V12IrAl3 in Pmmm by r2SCAN => computed SOC-corrected band gap 0.00 eV